First-principles data

* NbTaSb2 (space group P1), Cm order: DFT-PBEsol energy relative to the Pc order 0.247 meV/atom